Simulation summary

formula  case  functional  remark  largest displacement of Ti from its ideal site [Å]
perovskite BaTiO₃ with 1 Ti replaced by Y and 1 O by F in a supercell of 8 formula units  energetically preferred among sampled configurations, mechanically free, P1 structure  r2SCAN+rVV10  not checked against measurements  0.25